DFT results

We ran rev-vdW-DF2 on adsorbed Al(CH$_{2}$CHCH$_{2}$)(N(CH$_{3}$)$_{2}$) on NiAl(110) with Al/Ni termination and found that its closest Al(ads)–Ni(surf) contact is 2.40 Å, its minimum Al-Al bond length between adsorbate and surface is 2.73 Å, its closest N(ads)–Al(surf) contact is 2.07 Å, its adsorbate Al–C bond length is 2.03 Å, its longest C-C bond length in the adsorbate is 1.47 Å and its adsorbate Al–N bond length is 1.95 Å.

We ran vdW-DF2 on AlCl₃ adsorbed on the clean Ni(111) surface (coverage 1.20 per nm², intact) (remark: at best metastable, as a reacted form is lower in r2SCAN+rVV10) and found that its shortest bond length between an Al atom of the adsorbate and an Ni atom of the surface is 2.42 Å.